Simulation summary

Calculations on monoclinic ThPbI2Br4 (No. 9) with r2SCAN meta-GGA yield a mass density of 5.178 g/cm^3, an avg. NN distance rNN of 2.931 Å, a cell parameter a of 7.430 Å, a b of 12.71 Å, a c-axis length of 13.75 Å and a conventional-cell β of 90.01 degrees. Calculations on monoclinic IST (No. 15) with r2SCAN meta-GGA yield a mass density of 6.795 g/cm^3, an avg. NN distance rNN of 3.052 Å, a cell parameter a of 7.551 Å, a b of 13.08 Å, a c-axis length of 7.566 Å and a conventional-cell β of 109.3 degrees. Calculations on monoclinic Pb4Sn4Se2Te3S3 (No. 6) with GGA-PBEsol yield a mass density of 6.950 g/cm^3, an avg. NN distance rNN of 2.866 Å, a cell parameter a of 7.506 Å, a b of 4.295 Å, a c-axis length of 14.58 Å and a conventional-cell β of 99.39 degrees. Calculations on monoclinic Ti2SnS4Te2 (No. 8) with rVV10 yield a mass density of 4.406 g/cm^3, an avg. NN distance rNN of 2.521 Å, a cell parameter a of 14.70 Å, a b of 3.636 Å, a c-axis length of 8.826 Å and a conventional-cell β of 107.2 degrees. With r2SCAN meta-GGA, we obtain for tetragonal Nb10MoWSn4 (No. 121) a mass density of 9.585 g/cm^3, an avg. NN distance rNN of 2.693 Å, a cell parameter a of 7.426 Å, a c-axis length of 10.58 Å, an average distance from Mo to its 14 nearest neighbors of 3.054 Å and an average distance from W to its 14 nearest neighbors of 3.050 Å. Calculations on orthorhombic ZnGaNS (No. 26) with GGA-PBEsol yield a mass density of 5.039 g/cm^3, an avg. NN distance rNN of 2.044 Å, a cell parameter a of 3.348 Å, a b of 6.156 Å, a c-axis length of 5.794 Å and an average distance from S to its 4 nearest neighbors of 2.342 Å. With r2SCAN meta-GGA, we obtain for orthorhombic Ta6Mo2W3Co (No. 71) a mass density of 15.99 g/cm^3, an avg. NN distance rNN of 2.756 Å, a cell parameter a of 4.525 Å, a b of 6.389 Å, a c-axis length of 13.56 Å and an average distance from Mo to its 8 nearest neighbors of 2.771 Å. With HSE06 hybrid DFT, we obtain for monoclinic CsTl2NbTeSe3 (No. 8) a mass density of 5.617 g/cm^3, an avg. NN distance rNN of 2.760 Å, a cell parameter a of 9.021 Å, a b of 10.85 Å, a c-axis length of 7.432 Å and a conventional-cell β of 125.7 degrees. Calculations on rhombohedral Ti3Mn3Cr2 (No. 166) with GGA-PBEsol yield a mass density of 7.001 g/cm^3, an avg. NN distance rNN of 2.496 Å, a cell parameter a of 8.239 Å, a c-axis length of 4.992 Å, an average distance from Cr to its 8 nearest neighbors of 2.514 Å and an average distance from Mn to its 8 nearest neighbors of 2.514 Å. Calculations on monoclinic BiSbO3 (No. 4) with GGA-PBEsol yield a mass density of 7.966 g/cm^3, an avg. NN distance rNN of 2.089 Å, a cell parameter a of 5.691 Å, a b of 8.135 Å, a c-axis length of 7.387 Å and a conventional-cell β of 112.6 degrees. Calculations on Sc3AlGe2Se2 (I4/mmm) with r2SCAN meta-GGA yield a mass density of 4.702 g/cm^3, an avg. NN distance rNN of 2.629 Å, a cell parameter a of 5.566 Å, a c-axis length of 10.60 Å, an average distance from Sc to its 6 nearest neighbors of 2.749 Å and an average distance from Al to its 6 nearest neighbors of 2.710 Å. With GGA-PBEsol, we obtain for Mn5Te4 (I4/m) a mass density of 7.889 g/cm^3, an avg. NN distance rNN of 2.519 Å, a cell parameter a of 9.233 Å, a c-axis length of 3.877 Å and an average distance from Mn to its 7 nearest neighbors of 2.574 Å. With HSE06 hybrid DFT, we obtain for monoclinic Ba2SiSe3S (No. 4) a mass density of 4.528 g/cm^3, an avg. NN distance rNN of 2.497 Å, a cell parameter a of 6.965 Å, a b of 6.936 Å, a c-axis length of 9.149 Å and a conventional-cell β of 108.4 degrees. Calculations on trigonal Cu3O (No. 162) with r2SCAN meta-GGA yield a mass density of 8.008 g/cm^3, an avg. NN distance rNN of 2.057 Å, a cell parameter a of 4.729 Å, a c-axis length of 4.424 Å and an average distance from Cu to its 2 nearest neighbors of 2.057 Å. With HSE06 hybrid DFT, we obtain for triclinic Fe3In2Si3 (No. 2) a mass density of 7.337 g/cm^3, an avg. NN distance rNN of 2.329 Å, a cell parameter a of 4.767 Å, a b of 6.652 Å, a c-axis length of 7.668 Å and an average distance from In to its 13 nearest neighbors of 2.852 Å. With r2SCAN meta-GGA, we obtain for GaSc2Al2N5 (C2/m) a mass density of 4.798 g/cm^3, an avg. NN distance rNN of 2.083 Å, a cell parameter a of 5.291 Å, a b of 15.02 Å, a c-axis length of 5.290 Å and a conventional-cell β of 110.9 degrees. With HSE06 hybrid DFT, we obtain for trigonal magnesium orthogermanate (No. 164) a mass density of 3.991 g/cm^3, an avg. NN distance rNN of 1.847 Å, a cell parameter a of 6.003 Å, a c-axis length of 4.939 Å and an average distance from Ge to its 4 nearest neighbors of 1.762 Å. In experiments on Mg2GeO4 (orthorhombic, Pnma), the density is 4.02 g/cm³. Calculations on monoclinic Cd5STeSe3 (No. 6) with r2SCAN meta-GGA yield a mass density of 5.420 g/cm^3, an avg. NN distance rNN of 2.641 Å, a cell parameter a of 7.544 Å, a b of 4.370 Å, a c-axis length of 17.99 Å and a conventional-cell β of 97.90 degrees. With GGA-PBEsol, we obtain for monoclinic Zn3CdHg2O6 (No. 8) a mass density of 8.734 g/cm^3, an avg. NN distance rNN of 2.046 Å, a cell parameter a of 17.28 Å, a b of 3.145 Å, a c-axis length of 5.683 Å and a conventional-cell β of 97.16 degrees. Calculations on tetragonal MgZn2SnSe4 (No. 121) with GGA-PBEsol yield a mass density of 4.599 g/cm^3, an avg. NN distance rNN of 2.537 Å, a cell parameter a of 5.906 Å, a c-axis length of 12.21 Å, an average distance from Zn to its 4 nearest neighbors of 2.477 Å and an average distance from Mg to its 4 nearest neighbors of 2.575 Å. With r2SCAN meta-GGA, we obtain for triclinic Ti3Rh3Pt3CuPd2 (No. 2) a mass density of 12.70 g/cm^3, an avg. NN distance rNN of 2.660 Å, a cell parameter a of 5.385 Å, a b of 5.453 Å, a c-axis length of 6.674 Å and an average distance from Pd to its 12 nearest neighbors of 2.735 Å. With HSE06 hybrid DFT, we obtain for monoclinic Ga2Al8P4Sb5As (No. 5) a mass density of 3.897 g/cm^3, an avg. NN distance rNN of 2.479 Å, a cell parameter a of 5.824 Å, a b of 29.22 Å, a c-axis length of 5.823 Å and a conventional-cell β of 90.04 degrees. With r2SCAN meta-GGA, we obtain for orthorhombic Ta2Ti3NbMo10 (No. 38) a mass density of 10.10 g/cm^3, an avg. NN distance rNN of 2.736 Å, a cell parameter a of 6.346 Å, a b of 6.349 Å, a c-axis length of 12.72 Å and an average distance from Nb to its 8 nearest neighbors of 2.758 Å. Calculations on YNpH4 (P4/mmm) with GGA-PBEsol yield a mass density of 7.958 g/cm^3, an avg. NN distance rNN of 2.231 Å, an average distance from Np to its 8 nearest neighbors of 2.245 Å and an average distance from Y to its 8 nearest neighbors of 2.228 Å. With r2SCAN+rVV10, we obtain for MoOBr3Cl (P1) a mass density of 4.245 g/cm^3, an avg. NN distance rNN of 2.183 Å, a cell parameter a of 6.476 Å, a b of 6.543 Å, a c-axis length of 7.882 Å and an average Br nearest-neighbor distance of 2.460 Å. Calculations on Ta4Cr3WN4 (I4mm) with r2SCAN meta-GGA yield a mass density of 13.61 g/cm^3, an avg. NN distance rNN of 2.123 Å, a cell parameter a of 4.269 Å, a c-axis length of 14.99 Å, an average Cr nearest-neighbor distance of 2.080 Å and an average W nearest-neighbor distance of 2.183 Å. Calculations on monoclinic Pb3SeSTe (No. 15) with HSE06 hybrid DFT yield a mass density of 7.890 g/cm^3, an avg. NN distance rNN of 3.038 Å, a cell parameter a of 7.640 Å, a b of 13.20 Å, a c-axis length of 7.640 Å and a conventional-cell β of 110.0 degrees. Calculations on tetragonal Ga2TeSe4 (No. 87) with HSE06 hybrid DFT yield a mass density of 5.098 g/cm^3, an avg. NN distance rNN of 2.485 Å, a cell parameter a of 7.675 Å, a c-axis length of 6.447 Å and an average distance from Ga to its 4 nearest neighbors of 2.431 Å. With GGA-PBEsol, we obtain for orthorhombic Fe3Co2Si3 (No. 65) a mass density of 7.315 g/cm^3, an avg. NN distance rNN of 2.371 Å, a cell parameter a of 5.503 Å, a b of 7.820 Å, a c-axis length of 3.900 Å and an average distance from Fe to its 8 nearest neighbors of 2.394 Å. With r2SCAN meta-GGA, we obtain for triclinic Cu4Ge2S2TeSe3 (No. 1) a mass density of 5.384 g/cm^3, an avg. NN distance rNN of 2.336 Å, a cell parameter a of 6.753 Å, a b of 6.758 Å, a c-axis length of 6.773 Å and an average distance from Se to its 4 nearest neighbors of 2.401 Å. With r2SCAN+D3(BJ), we obtain for monoclinic In2Ga2Te3S3 (No. 8) a mass density of 5.220 g/cm^3, an avg. NN distance rNN of 2.486 Å, a cell parameter a of 20.51 Å, a b of 3.977 Å, a c-axis length of 6.672 Å and a conventional-cell β of 97.50 degrees. Calculations on monoclinic In2Al5GaTeSe3S4 (No. 8) with HSE06+D3 yield a mass density of 3.786 g/cm^3, an avg. NN distance rNN of 2.439 Å, a cell parameter a of 34.13 Å, a b of 3.748 Å, a c-axis length of 6.474 Å and a conventional-cell β of 100.9 degrees.